Simulation summary

According to r²SCAN, CaLa₂BiO₆ (space group R3, rhombohedral) has a mean Bader effective charge QB of Ca of 1.57 e, a mean Bader effective charge QB of La of 2.14 e, a mean Bader effective charge QB of Bi of 2.11 e and a mean Bader effective charge QB of O of -1.33 e.

At the r²SCAN level, NbV₂ (space group Fd-3m, cubic) shows a mean Bader effective charge QB of Nb of 0.37 e and a mean Bader effective charge QB of V of -0.19 e.

According to r²SCAN, Ca₃PdAg₂ (space group P4/mmm, tetragonal) has a mean Bader effective charge QB of Ca of 1.34 e, a mean Bader effective charge QB of Pd of -1.50 e and a mean Bader effective charge QB of Ag of -1.25 e.

At the r²SCAN level, CuTi₄N₂S (space group P-6m2, hexagonal) shows a mean Bader effective charge QB of Cu of -1.10 e, a mean Bader effective charge QB of Ti of 1.56 e, a mean Bader effective charge QB of N of -1.90 e and a mean Bader effective charge QB of S of -1.34 e.

At the r²SCAN+rVV10 level, NaSc₅Te₈ (space group C2/m, monoclinic) shows a mean Bader effective charge QB of Na of 0.91 e, a mean Bader effective charge QB of Sc of 1.68 e and a mean Bader effective charge QB of Te of -1.17 e.

According to r²SCAN, Ni2Pt3Ga3 (space group P63/mcm) has a mean Bader effective charge QB of Ni of -0.09 e, a mean Bader effective charge QB of Pt of -0.58 e and a mean Bader effective charge QB of Ga of 0.64 e.

According to r²SCAN, LaY₂Ir₂PtZn₃ (space group Amm2, orthorhombic) has a mean Bader effective charge QB of La of 1.41 e, a mean Bader effective charge QB of Y of 1.72 e, a mean Bader effective charge QB of Ir of -1.80 e, a mean Bader effective charge QB of Pt of -1.49 e and a mean Bader effective charge QB of Zn of 0.08 e.

At the r²SCAN level, ScPt6Cu (space group P4/mmm) shows a mean Bader effective charge QB of Sc of 1.72 e, a mean Bader effective charge QB of Pt of -0.37 e and a mean Bader effective charge QB of Cu of 0.48 e.

According to r²SCAN, NaLi2Rh3O6 (space group C2/m) has a mean Bader effective charge QB of Na of 0.87 e, a mean Bader effective charge QB of Li of 0.92 e, a mean Bader effective charge QB of Rh of 1.29 e and a mean Bader effective charge QB of O of -1.09 e.

According to r²SCAN, Sr2PdAu2 (space group C2/m) has a mean Bader effective charge QB of Sr of 1.41 e, a mean Bader effective charge QB of Pd of -0.76 e and a mean Bader effective charge QB of Au of -1.03 e.

According to r²SCAN+rVV10, BiTe2Br4 (space group P-1) has a mean Bader effective charge QB of Bi of 1.49 e, a mean Bader effective charge QB of Te of 0.34 e and a mean Bader effective charge QB of Br of -0.54 e.

According to r²SCAN, MgIr5Zn6 (space group Immm) has a mean Bader effective charge QB of Mg of 1.62 e, a mean Bader effective charge QB of Ir of -0.86 e and a mean Bader effective charge QB of Zn of 0.44 e.